DFT results

DFT (r2SCAN) run on monoclinic Cu₇Ag₂ (100) surface (C2/m), t_film = 10.4 Å finished: γ_surf = 1.43 J m-2
DFT (r2SCAN) run on orthorhombic MnPt₂Fe (Cmmm) finished: K_0 = 196 GPa
GAM run on tetragonal HgAg₂GeS₄ (I-42m) finished: calculated largest gap near E_F = 0.693 eV, calculated HOMO-LUMO gap = 0.693 eV
DFT (LDA) run on Co2AuCu3Sn6 (P312) (remark: doubtful: it includes the strain energy of another functional's geometry) finished: formation energy per atom = -0.11 eV atom⁻¹
DFT (r2SCAN) run on orthorhombic PtUGe (Imm2) (remark: doubtful: it includes the strain energy of another functional's geometry) finished: formation energy per atom = -0.83 eV atom⁻¹
DFT (PBEsol) run on tetragonal FeRuLaP₂ (I-4m2) finished: mean density of states in a window of roughly ±0.2 eV centred on E_F = 0.631 states/eV per atom, VRH shear modulus G = 76.15 GPa, E_Hill = 190.8 GPa, elastic stiffness constant C11 = 291.4 GPa, elastic stiffness constant C12 = 110.4 GPa, elastic stiffness constant C13 = 92.42 GPa
HSE12s run on cubic Al₄Co₃Pt (Im-3m) finished: mean density of states in a window of roughly ±0.4 eV centred on E_F = 0.242 states/eV per atom, spin polarization ratio near the Fermi energy = -17.21 %, highest spin moment of any atom = 1.528 Bohr magnetons
hybrid DFT (HSE06) run on tetragonal In₂Ti₅Sb (I4/mmm), neutral antimony on the indium site, 32-atom simulation cell finished: mean density of states in a window of roughly ±0.4 eV centred on E_F = 0.490 states/eV per atom
hybrid DFT (HSE06) run on YScO3 (Pnma), Cr substituting for Sc, 1 in 8 finished: cell parameter a = 5.674 angstrom, length of lattice vector b = 7.863 angstrom, cell length c = 5.390 angstrom, ⟨d_NN⟩ (dopant site, 6-fold coordination) = 2.018 angstrom, volume change per atom = -1.397 %
hybrid DFT (HSE06) run on Sc5Co2Au (Fmmm), Li substituting for Au, 1 in 4 finished: ΔE_sub = 2.28 eV
MGGAC run on hexagonal Bi₂FeZr₃Sc₃ (P-62m) finished: mean density of states in a window of roughly ±0.4 eV centred on E_F = 1.071 states/eV per atom
DFT (LDA) run on tetragonal Zn₂Cd₃Mg₃Se₈ (P-4), substitutional antimony on the cadmium site (site 2 of 2), site fraction 1/6 (remark: doubtful: it includes the strain energy of another functional's geometry) finished: ΔE_sub = 2.66 eV
r2SCAN+SOC run on WPt2 (Immm), (010) surface, 3.9 Å film finished: γ_surf = 2.78 J m-2
PET-MAD-S 1.6+D3(BJ) (machine-learned potential) run on orthorhombic ScPoBr (Pmmn) finished: volume = 31.5 Å^3/atom
SCAN+rVV10 run on V2Te3 (R-3c), neutral V vacancy, 30-atom cell finished: mean density of states in a window of roughly ±0.4 eV centred on E_F = 0.749 states/eV per atom, spin polarization ratio near the Fermi energy = 0.37 %, total spin moment per cell = 1.976 Bohr magnetons, highest spin moment of any atom = 2.193 Bohr magnetons
r2SCAN+D4 run on monoclinic Al₃Ga₇ (C2/m) finished: formation energy per atom = 0.11 eV atom⁻¹